r2SCAN+rVV10 predicts that a shorted capacitor of polar (Pca21) Hf0.5Zr0.5O2 (111) between Ir(111) electrodes (6 cation planes thick, ordered alloy, fcc Ir strained to fit the film, abrupt single-domain model, polarization counted from cubic fluorite, polarized from bottom to top, with one O vacancy just under cation plane 3 from the bottom (by its place in the cubic fluorite), on a site that is threefold in the bulk, one per 45 Å², neutral cell) (remark: not checked against measurements) has an electrons transferred from defect to bottom-electrode atoms (Bader) of 0.57 and a defect-induced change in total Bader electron population of the top electrode's host atoms of 0.19.
r2SCAN+rVV10 gives a zero-bias MIM junction of FE ZrO2(001) (Pca2_1) with Al(110) on both sides (8 cation planes thick, fcc Al strained to fit the film, abrupt single-domain model, polarization counted from cubic fluorite, polarized from bottom to top, with one O moved from the film's outermost layer into the electrode at the top interface, one per 80 Å², neutral cell) (remark: not checked against measurements; the electrode is strained by up to 6.5%; an electrode reconstructed) an electrons transferred from defect to bottom-electrode atoms (Bader) of 0.13, a defect-induced change in total Bader electron population of the top electrode's host atoms of -1.13, a Bader charge of the shifted O atom of -1.76 e and a z-depth of the moved O relative to the electrode's first metal plane (positive into the electrode) of 0.73 Å.